ordered AuInTe0.25Se1.75 in Pm by HSE06 => energy of mixing from AuInTe2 and AuInSe2 in the I-42m structure 2.698 meV/atom
La2PtCuGe4 (010) in Amm2, film 4.3 angstroms in thickness by N12 (remark: doubtful: it includes the strain energy of another functional's geometry) => surface energy 1.12 J/m2
Ba2ZnNAs (010) in P21/m, film 4.1 angstroms in thickness by BEEF-vdW => ionization energy 2.67 eV
ordered Sn0.25Si0.75 in P1, neutral tin vacancy defect (VSn) (site 2 of 2), 32-atom supercell by PBEsol => theoretical gap between filled and empty levels 0.000 eV
SnGeCSi5 in P222 by WC => theoretical band gap 0.00 eV
TiV5, (110) film, about 14 Å thick ({211} on the underlying cubic axes), with Nb for the outermost V by HSE06 => theoretical band gap 0.00 eV
AgCu4Al3 (11-20) in P3m1, film 4.1 angstroms in thickness by HSE06 => work function 4.36 eV
ordered Rb0.5Na0.5MgP in P4mm by r2SCAN => lattice constant a 4.374 Å, lattice constant c 7.902 Å
Ba5Hf4S13 in I4/mmm, rubidium replacing barium (RbBa) (site 2 of 3), substituted fraction x = 1/10 by r2SCAN => substitution energy 3.26 eV
ZnO in Pnma, (100) surface, 14.2 Å film by LDA => theoretical smallest direct gap 0.966 eV; vs lab value: bulk ZnO (wurtzite, P63mc): band gap 3.35 eV (300 K, direct)
Hf3Zr5N8 in R-3m, Ta substituting for Zr (site 3 of 3), 1 in 10 by PBEsol => density of states within about 0.4 eV of the Fermi level 0.308 states/eV per atom
Ti3S4Se2 in P3m1, phosphorus replacing selenium (PSe) (site 2 of 2), substituted fraction x = 1/8 by r²SCAN+D3(BJ) => density of states within about 0.4 eV of the Fermi level 0.223 states/eV per atom
CrGa4 in R-3m, cobalt replacing chromium (CoCr), substituted fraction x = 1/5 by r²SCAN+rVV10 => substitution energy 0.19 eV
Sc6ZrSe8 in I4/mmm, neutral selenium vacancy defect (VSe) (5-fold site), 30-atom supercell, referenced to the pure elements by HSE06 (remark: doubtful: it includes the strain energy of another functional's geometry) => defect formation energy 3.67 eV
Al3As2Sb in Pmn21 by HSE06 => theoretical widest gap near the Fermi level 1.303 eV, theoretical gap between filled and empty levels 1.303 eV
Ta4SbS7 in C2/m, close pair by HSE06+D3(BJ) => density of states within about 0.4 eV of the Fermi level 0.383 states/eV per atom
HPbSeBr in C2/m, neutral hydrogen self-interstitial (H(i)), 24-atom supercell by rVV10 => net spin moment of the cell 1 μB, largest spin moment on one atom 0.296 μB
Ba2Sr2O3 in Cmm2 by AM05 => volume 28.2 Å³/atom
CuSn2GaO4 (100) in C2/m, film 16.9 angstroms in thickness by r²SCAN+D3(BJ)-ATM => theoretical band gap 1.19 eV
ordered Na0.5Li0.5VSe1.25S0.75 in Cm by GW (G₀W₀@r²SCAN) => theoretical band gap 0.73 eV
MgAg2Zn in Fm-3m, Li substituting for Mg, 1 in 8 by r2SCAN => density of states within about 0.4 eV of the Fermi level 0.267 states/eV per atom
GaAlBAs3 in Pm by r2SCAN => theoretical widest gap near the Fermi level 0.840 eV, theoretical gap between filled and empty levels 0.840 eV
BaCdBiF (100) in P4/nmm, film 4.6 angstroms in thickness by HSE06 => ionization energy 3.59 eV
CaTa26C27 in Fm-3m by HSE06 => density of states within about 0.4 eV of the Fermi level 0.243 states/eV per atom